Computed values

Calculations on Zr3Pt2RuZn3 (space group P-62m) with PET-OMAD-S (machine-learned potential) yield an elastic constant C44 of 75.56 GPa, a ν (Hill average) of 0.338, a longitudinal wave velocity of the polycrystalline aggregate of 4.596 km s⁻¹, a transverse elastic wave velocity in the polycrystal of 2.272 km s⁻¹ and an elastic-constant Debye temperature T_D of 297.6 K.
With PET-OMat-S (machine-learned potential), we obtain for CaMgIn (space group I4/mmm, no. 139) a cell volume per atom of 29 Å³ per atom.
With AM05, we obtain for TlInSeI6 (space group I-4, no. 82) (remark: doubtful: it includes the strain energy of another functional's geometry) a ΔE_f of -0.3 eV/atom.
Calculations on ZrPdCuSn (space group F-43m, no. 216) with GGA-PBEsol yield an electronic density of states near the Fermi level (within about 0.2 eV) of 0.357 states/eV per atom and a Fermi velocity averaged over the Fermi surface of 6.370 10⁵ m/s.
Calculations on BaIr2P2 (space group I4/mmm, no. 139) (on the lattice of BaIr2As2) with HSE yield a calculated bandgap energy of 0.0 eV.
With GGA-PBEsol, we obtain for ordered Ga0.75Al0.25P0.25As0.75 (space group Pmm2, no. 25) (+1.5% uniaxial strain along [010], other dimensions held) (remark: without LO-TO splitting) a top zone-centre optical mode of 407 cm^-1.
Calculations on ZnInAl3 (space group Cm, no. 8) with HSE yield an elastic-constant Debye temperature T_D of 213.6 K.
Calculations on Fe3GaSi2 (space group P4/mmm, no. 123) with r²SCAN yield an electronic density of states near the Fermi level (within about 0.4 eV) of 0.555 states/eV per atom and a max. Γ phonon freq. (computed cell) of 460.7 cm^-1.
With GGA-PBEsol, we obtain for Ba4CuAuO4Cl2 (space group C2/m) a static dielectric constant ε_0 of 9.
Calculations on HfMo2O8 (space group P-3m1, no. 164) (-2.4% biaxial strain in the (0001) plane) with HSE06+D3 yield a calculated lowest direct band-gap energy E_dir of 4.927 eV, a total energy per atom referenced to zero strain of 8.002 meV/atom and a mean in-plane stress (negative in compression) of -3.212 GPa.
Calculations on BaAuO2 (space group C2/m, no. 12) with r²SCAN (remark: without LO-TO splitting) yield a top zone-centre optical mode of 593 cm^-1.
Calculations on BaPtBiO6 (space group P312) (+1% uniaxial strain along [11-20]) with r²SCAN (remark: without LO-TO splitting) yield a top zone-centre optical mode of 636 cm^-1.